First-principles data

1. BaCuAsF [P4/nmm, No. 129]: r2SCAN CIELAB lightness 54, redness (a*) -8, color parameter b* 0.00, chroma (C*ab) 8
2. Zr3CTe [Cmcm, No. 63]: r2SCAN CIELAB lightness 75, redness (a*) 3, color parameter b* 8, chroma (C*ab) 8
3. YCo4Al [F-43m, No. 216]: r2SCAN CIELAB lightness 81, redness (a*) -1, color parameter b* 5, chroma (C*ab) 5
4. Ba2AgZn3In4 [P-4m2, No. 115]: r2SCAN CIELAB lightness 79, redness (a*) 2, color parameter b* 0.00, chroma (C*ab) 2
5. Cu8As [I4/mmm]: r2SCAN CIELAB lightness 83, redness (a*) 5, color parameter b* 3, chroma (C*ab) 5
6. V2CoB2 [P4/mbm]: r2SCAN CIELAB lightness 78, redness (a*) 1, color parameter b* 1, chroma (C*ab) 2
7. BaSr2Al2Sn2 [Immm, No. 71]: r2SCAN CIELAB lightness 72, redness (a*) 0.00, color parameter b* -3, chroma (C*ab) 3
8. YV6Ge6 [P6/mmm, No. 191]: r2SCAN CIELAB lightness 73, redness (a*) 1, color parameter b* 2, chroma (C*ab) 2
9. Ni3Cu3Zn2 [Pmmm]: r2SCAN CIELAB lightness 81, redness (a*) 1, color parameter b* 0.00, chroma (C*ab) 1
10. ZrCo2Pt [P4/mmm]: r2SCAN CIELAB lightness 82, redness (a*) -1, color parameter b* 2, chroma (C*ab) 3
11. TiFeNiIr [Pmmm, No. 47]: r2SCAN CIELAB lightness 85, redness (a*) -2, color parameter b* 1, chroma (C*ab) 2
12. Rh5Sn [Cmmm, No. 65]: r2SCAN CIELAB lightness 86, redness (a*) 1, color parameter b* 2, chroma (C*ab) 2